Computed values

monoclinic Au3PdNi in Cm by DFT (PBEsol) → density 16.49 g/cm³, energy above competing phases 76 meV/atom, states at Fermi level 0.55 per eV per atom